DFT results

r2SCAN+rVV10 with HSE06 band edges predicts that the tetragonal Ca4As2O (001)/cubic BaZrO3 (100) heterojunction has a valence band discontinuity ΔE_v (positive if higher in the film) of 3.47 eV and a conduction band discontinuity ΔE_c (positive if higher in the film) of 0.646 eV. r2SCAN+rVV10 gives a cubic TiPtGe (100)/cubic Ba2MgWO6 (100) stack, lattice match 2 a work of separation per unit area of 1.35 J m-2, a shortest nearest-neighbor distance across the interface of 2.06 Å and an interfacial dipole of 2.38 eV. r2SCAN+rVV10 predicts that P63/mmc Ti2AlN(0001) on F-43m AlAs(111)A has a shortest nearest-neighbor distance across the interface of 2.58 Å and an interfacial dipole of 1.10 eV. r2SCAN+rVV10 predicts that a monoclinic NbAs2 (001)/cubic Mg3P2 (110) stack has a shortest nearest-neighbor distance across the interface of 2.44 Å and an interfacial dipole of 0.0523 eV. r2SCAN+rVV10 predicts that the 2D heterostructure PtTe2/PdSe2 has an adhesion energy of 16.3 meV/Å^2, an interlayer distance of 3.36 Å and an interfacial dipole of -0.0916 eV. r2SCAN+rVV10 with HSE06 band edges gives C2/m MnPS3(001) on R-3c CaCO3(0001) a valence band discontinuity ΔE_v (positive if higher in the film) of -0.0137 eV and a conduction band discontinuity ΔE_c (positive if higher in the film) of -4.16 eV. HSE06 + spin-orbit coupling predicts that the AlAs0.375Sb0.625/GaSb heterojunction, strained to InAs (001) has a conduction band discontinuity ΔE_c (positive if higher in the second layer) of -0.156 eV, a valence band discontinuity ΔE_v (positive if higher in the first layer) of -0.591 eV, a calculated band gap E_g of the first layer of 1.36 eV and a calculated band gap E_g of the second layer of 0.610 eV. r2SCAN+rVV10 gives P63/mmc Dy(10-10) on Cmcm InVO4(011) a shortest nearest-neighbor distance across the interface of 2.16 Å and an interfacial dipole of -1.36 eV. r2SCAN+rVV10 with HSE06 band edges predicts that tetragonal WO3 (001) covered by cubic Pd (110), lattice match 2 (remark: this method failed a lab check: a barrier's change between two metals on one substrate) has an n-type barrier height of -0.445 eV and a p-type barrier height of 2.11 eV. r2SCAN+rVV10 gives Cmcm BaPdS2(110) on Fm-3m NaCl(110) a work of separation per unit area of 0.315 J m-2, a shortest nearest-neighbor distance across the interface of 2.92 Å and an interfacial dipole of -0.162 eV. r²SCAN gives orthorhombic Ca-Fe-Al compound CaFeAl4 (space group Pmma) an average volume per atom of 17.8 Å³ per atom. r2SCAN+rVV10 predicts that a hexagonal YCu5 (10-10)/tetragonal Sr4P2O (101) stack (remark: this method failed a lab check: work of separation) has a work of separation per unit area of 1.40 J m-2.